DFT results

Within r²SCAN, Pt5BeSi2 (space group P4/nmm) is found to have a slope of wavenumber versus pressure for the highest mode at the Brillouin zone centre of 3.82 cm⁻¹ per GPa, a Grüneisen constant of the highest-wavenumber vibration at the Brillouin zone centre of 1.74, a Raman pressure coefficient ∂ω/∂p (highest-frequency Raman line) of 3.39 cm⁻¹ per GPa, a smallest zone-centre mode Grüneisen parameter γi (ω > 50 cm⁻¹) of 1.40, a bulk modulus from hydrostatic compression of 223 GPa and an ω_max(Γ) without LO-TO splitting of 491 cm-1.